Calculated properties

crystal	symmetry	functional	bulk modulus B0 [GPa]
Cs3Ag2I	P4/mmm, no. 123	SevenNet-l3i5 (machine-learned potential)	11
TiPt2Cu	I4/mmm, no. 139	HSE06	226